* Ga3AlSb4 in Amm2, #38: PET-OMAD-S (machine-learned potential) cell volume per atom 28.7 A^3/atom